bare Mo(110) surface, surface Mo atom (bonded to 10 Mo, and to Si of the adsorbate; 0.1 Å above the adsorbate-free surface's top heavy atom; one of 3 alike) beside intact adsorbed SiH2, coverage 0.89 per nm² by r2SCAN+rVV10 (remark: at best metastable, as a reacted form is lower) -> length of the shortest molybdenum–molybdenum bond 2.70 Å, longest Mo–Mo bond length 3.17 Å, length of the Mo-Si bond to the adsorbed species 2.79 Å